Simulation summary

silicon (space group Fd-3m, no. 227), N on Si's site at the 30° Shockley partial, Burgers vector 1/6⟨112⟩, line along ⟨110⟩, glide plane (111), core structure: glide set, with its core atoms paired along the line, one defect per 15.4 Å of line / HSE06 on r²SCAN geometries (remark: the same calculation in r2SCAN missed its lab check) / dislocation binding energy for a Fermi level 0.16 eV above the valence band maximum, positive if attractive: 1.15 eV / dislocation binding energy for a Fermi level 1.11 eV above the valence band maximum, positive if attractive: 1.09 eV
copper (space group Fm-3m, no. 225), S on Cu's site at the 1/2⟨110⟩ 60° dislocation, dislocation with b = 1/2⟨110⟩ lying along ⟨110⟩ in the (111) slip plane, defect–image distance 7.6 Å along the line / r²SCAN on PBEsol geometries (remark: this method missed its lab check) / binding energy to the dislocation (positive = attractive): 0.25 eV
silicon carbide (space group P6_3mc, no. 186), Ni on Si's site at the Si core of the basal 30° Shockley partial, 4H polytype, Burgers vector 1/3⟨1-100⟩, line along ⟨11-20⟩, glide plane (0001), core structure: glide set, with its core atoms paired along the line, one defect per 12.3 Å of line / dielectric-dependent r²SCAN hybrid on r²SCAN geometries (remark: the same calculation in r2SCAN missed its lab check in Si) / defect–dislocation interaction energy at EF = Eg/2 above the VBM, attraction counted as positive, charge 0 at the core and -1 in bulk: 1.45 eV
GaAs (space group F-43m), Te on As's site at the Ga core of the 90° Shockley partial, Burgers vector 1/6⟨112⟩, line along ⟨110⟩, glide plane (111), core structure: glide set, with the double-period reconstruction, one defect per 16.0 Å of line / DFT-r2SCAN (remark: this method missed its lab check in Si; includes the potential of a charged line, which depends on the cell) / segregation energy to the dislocation for charge state +1, sign chosen so that positive means attraction: 0.56 eV
molybdenum (space group Im-3m, no. 229), Zn on Mo's site at the 1/2⟨111⟩ screw dislocation, b = 1/2⟨111⟩, ξ ∥ ⟨111⟩, defect repeated periodically every 8.1 Å along the line / RPBE on PBEsol geometries (remark: the same calculation in r2SCAN missed its lab check in other metals) / binding energy to the dislocation (positive = attractive): 0.58 eV